Compound  Theory  Remark  Harmonic Gibbs free energy of adsorption at 10 Pa and 200 °C [eV]  Harmonic Gibbs free energy of adsorption at 10 Pa and 300 °C [eV]  Harmonic Gibbs free energy of adsorption at 10 Pa and 400 °C [eV]
AlHCl2* on Al-terminated NiAl(100)  RPBE//rev-vdW-DF2  the same calculation in rev-vdW-DF2 missed its lab check on binding energies  -0.48  -0.23  0.03